isolated cobalt adatom on the (111) surface of copper subjected to 3% tensile biaxial strain by r2SCAN+rVV10 (remark: not checked against measurements) -> lowest-barrier direction's hop activation energy 0.044 eV